Calculated properties

HISS gives an In vacancy near the In-terminated InAs(001)/HfO$_{2}$ interface (1.0 Å into the InAs from interface 2, the lower cation-terminated (001) face of InAs against HfO2, at a site bonded to 2 As + 2 O) (remark: one site in one model; the defect moves or rebonds away from this site; the same calculation in HSE06 missed its lab check) a disproportionation energy U_eff for 2 D^q → D^(q+1) + D^(q−1), q = +2 of -0.45 eV, a disproportionation energy U_eff for 2 D^q → D^(q+1) + D^(q−1), q = +1 of 0.89 eV and a disproportionation energy U_eff for 2 D^q → D^(q+1) + D^(q−1), q = 0 of -0.26 eV.

transition-state theory on HSE06-D3(BJ)//r2SCAN+rVV10 gives the reaction Ge-H* + AlMe2(OiPr) → Ge-Me* + AlHMe(OiPr) (ligand's swap with surface hydrogen) on Ge(100)-(2×1), with one H on each dimer atom (1.28 nm² cell) (remark: not checked against measurements) a log10 of the surface reaction rate constant in s⁻¹, starting from the adsorbed state, at 100 °C of -3.5, a log10 of the surface reaction rate constant in s⁻¹, starting from the adsorbed state, at 200 °C of -0.3, a log10 of the surface reaction rate constant in s⁻¹, starting from the adsorbed state, at 300 °C of 1.8 and a log10 of the surface reaction rate constant in s⁻¹, starting from the adsorbed state, at 400 °C of 3.3.

RPBE on r2SCAN geometries gives a Zn$_{\mathrm{C}}$ center in Mo$_{2}$C (space group Pbcn, No. 60) (remark: not checked against measurements) a Zn impurity formation energy, referenced to bulk Zn and diamond of 4.87 eV.

rev-vdW-DF2 on r2SCAN+rVV10 geometries predicts that the reaction Si-CH3 + CH3OH → Si-OCH3 + CH4 of one molecule with one Si-CH3 bond in hydrogenated amorphous silicon carbide (SiC:H) with 42% H (modelled as Si40C44H60) (at one 1.88 Å bond picked as typical, with the attacked Si bonded to 4 C, and the leaving C to 3 H and 1 Si at angles of 106°, 108° and 120° to the bond) (remark: not checked against measurements; the glass is a bond-switching model) has an energy of the pre-reaction complex relative to the gas-phase molecule and the bare glass of 0.53 eV.

optB86b-vdW on r2SCAN geometries gives Zn on the B site in TiB₂ (space group P6/mmm, hexagonal) (chemical-potential range limited by precipitation of the pure elements or by vacancies forming spontaneously, without other compounds as competing phases) (remark: not checked against measurements; may not be converged with the cell's size) a solution energy of Zn under Ti-rich conditions, relative to bulk Zn of 2.46 eV and a solution energy of Zn under B-rich conditions, relative to bulk Zn of 4.11 eV.

HISS predicts that a W$_{\mathrm{Hf}}$-Si$_{\mathrm{Hf}}$ pair in monoclinic HfO$_{2}$ (net spin 1 μB at charge -1 and 2 μB at charge -2, in a metastable form at charge -1) (remark: may be a broken-symmetry spin state; a lower electronic state was found; the host also self-traps holes; such values missed their lab check) has a vertical emission energy for radiative hole capture at charge state -2 of 3.99 eV.

r2SCAN+rVV10 gives one S atom on free-standing monolayer h-BN with a Stone–Wales defect (the relaxed defect's two sides differ, and one is called the upper) (remark: r2SCAN+rVV10 missed the one such barrier measured; bonds of the sheet break open; new bonds form within the sheet; leaves out a step that changes one of the sheet's bonds; the atom heals the defect; only between two bound sites, not for getting free) a penetration barrier from the upper side, relative to the initially adsorbed state of 1.71 eV and a bottom-to-top penetration barrier from the landing site of 1.71 eV.

ωB97M-V without VV10//ωB97X-D3(BJ) gives gaseous CoCp(SMe2) (name: (cyclopentadienyl)(dimethyl sulfide)cobalt) a magnitude of the dipole moment of 4.31 D.